Within r²SCAN, a (001)-oriented surface of Gd2Te4O11 (C2/c) (remark: with the H2O split) is found to have an adsorption energy of H2O on a metal or metalloid ion of -0.62 eV.
Within r2SCAN+U, the (001) surface of CaV4O9 (P4/n) is found to have an adsorption energy of H2O on a metal or metalloid ion of -0.87 eV, an adsorption energy of NH3 on a metal or metalloid ion of -0.92 eV and an adsorption energy of H2O on a metal or metalloid ion less that of NH3 of 0.05 eV.
Within r2SCAN+U, a (10-1)-oriented surface of KMnO2 (C2/m) is found to have an adsorption energy of H2O on a metal or metalloid ion of -0.81 eV, an adsorption energy of CO on a metal or metalloid ion of -0.19 eV and an adsorption energy of CO on a metal or metalloid ion less that of H2O of 0.62 eV.
A (20-1)-oriented surface of Ba2Cr2Ti4O13 (C2/m) was studied in r2SCAN+U, where its adsorption energy of H2O on a metal or metalloid ion equals -1.42 eV, its adsorption energy of NH3 on a metal or metalloid ion equals -1.64 eV and its adsorption energy of H2O on a metal or metalloid ion less that of NH3 equals 0.22 eV.